Q: What does DFT-r2SCAN give for Pd_Li in RbLiCdS2 (rubidium lithium cadmium sulfide) [I-4m2] (1 in every 5 substituted)?
A: The total spin magnetic moment of the cell is 1 μB and the largest on-site spin moment is 0.474 μB.

Q: What does DFT-r2SCAN give for Li2EuGeS4(100) surface [I-42m] (t_film = 9.7 Å)?
A: The conduction band minimum below the vacuum level is 4.03 eV.

Q: What does DFT-HSE06 give for Ba2CoB2O6 [C2/m] (remark: not the ground state)?
A: The calculated band gap is 4.35 eV.

Task: estimate the DFT-PBEsol result for SrTlO2Br(010) surface [P21/m] (t_film = 6.5 Å).
Answer: VBM depth below vacuum 5.34 eV

Task: estimate the BEEF-vdW result for SrCu2SnSb2 [P-3m1].
Answer: near-Fermi-level density of states (DOS, window half-width ≈ 0.4 eV) 0.201 states/eV per atom

Task: estimate the BEEF-vdW result for O_i[0] in Ta2W2VC5 (tantalum tungsten vanadium carbide) [I4/mmm] (50 atoms per supercell, pure elements as reference) (remark: doubtful: it includes the strain energy of another functional's geometry).
Answer: defect formation enthalpy ΔHf 3.14 eV

Task: estimate the MACE-MPA-0 (machine-learned potential) result for the (100) surface of MgAc2O4 (magnesium actinium oxide) [I4/mmm] (t_film = 3.9 Å).
Answer: E_surf 0.77 J/m²

Task: estimate the DFT-HSE06 result for LaZnPS(11-20) surface [R-3m] (t_film = 8.6 Å).
Answer: calculated direct band gap 2.291 eV